DFT results

Crystal, Symmetry, System, Functional, Calculated E_gap [eV]
In6Al3GaP10, Pm, -3% biaxial strain in the (100) plane, HSE06, 1.73
monoclinic PbN3Cl, P21/m, -, evGW0@PBEsol, 4.25
tetragonal NaGaTe2, P-4m2, -, PBE0, 1.79
orthorhombic Ba3SnF2, Cmcm, P = 1 GPa, revTPSS, 0.86
rhombohedral HgZn6Te7, R3m, -, HSE06, 1.37
cubic ZnSbAs, P213, P = 1 GPa, HSE06, 0.00
triclinic Mg2HgZnSeTe3, P1, -, HSE06, 1.69
scheelite calcium tungstate, -, -, optB88-vdW, 4.07
trigonal MgCd2Zn3S6, P3m1, +1% biaxial strain parallel to (11-20), GW (G₀W₀@PBE), 2.39
tetragonal Sn3CGe2, P-4m2, "uniaxial strain ∥ [001]: +1.5%, transverse dimensions constant", GGA-PBEsol, 0.00
orthorhombic Hf2Pt3Mn3, Pmmm, -, PBEsol+DMFT, 0.00
RbCuGaF6, P312, -, r²SCAN, 0.00
triclinic Sc2Al3SiGe, P-1, +1.5% biaxial strain parallel to (001), GGA-PBEsol, 0.00
monoclinic Cs2SnBrCl3I2, Cm, -, HSE06, 2.27
rhombohedral Zn2SbTi3O8, R-3m, constrained to the Zn2SbNi3O8 lattice, optPBE-vdW, 0.00
orthorhombic Ti5C4N, Immm, +2.25% biaxial strain parallel to (010), LDA, 0.00